Task: estimate the r²SCAN result for GdRuPO in P4/nmm.
Answer: total magnetic moment per atom 0.00 μB per atom

Task: estimate the r²SCAN result for RbBiCd2Se4 in P-3m1.
Answer: total magnetic moment per atom 0.00 μB per atom

Q: What does r²SCAN give for SrPd₃Ge₂ (strontium palladium germanide) in Imma?
A: The total magnetic moment per atom is 0.00 μB per atom.

Task: estimate the r²SCAN result for MgMnN₂ (magnesium manganese nitride) in I4₁/amd.
Answer: total magnetic moment per atom 0.75 μB per atom

Q: What does r²SCAN give for Pa₂Pt₂In intermetallic in P4/mbm?
A: The total magnetic moment per atom is 0.00 μB per atom.

Q: What does r²SCAN give for Ta₃BeN (tantalum beryllium nitride) in Cmcm?
A: The total magnetic moment per atom is 0.00 μB per atom.

Task: estimate the r²SCAN result for Ta4CoBe in P4/mcc.
Answer: total magnetic moment per atom 0.00 μB per atom

Task: estimate the r²SCAN result for Li₂PdBi₂ intermetallic in P2₁/c.
Answer: total magnetic moment per atom 0.00 μB per atom

Task: estimate the r²SCAN result for ReGeAs in P2₁/m.
Answer: total magnetic moment per atom 0.00 μB per atom

Q: What does r2SCANh give for La₇B₂N₉ in P3?
A: The total magnetic moment per atom is 0.00 μB per atom.

Q: What does GGA-PBE give for SmZn₃ intermetallic in Pnma (remark: 4f moments left out)?
A: The total magnetic moment per atom is 0.00 μB per atom.

Q: What does r²SCAN give for RuAsS in Fdd2?
A: The total magnetic moment per atom is 0.00 μB per atom.